DFT results

r2SCAN predicts that Hg2 Se2 Te5 Zn5 [R3m] has a V/N of 28.8 Å³ per atom.

r2SCAN+D3(BJ) gives ordered In0.25Al0.75S [P6_3mc] ((0001) plane strained biaxially by +1%) a calculated energy band gap of 1.58 eV.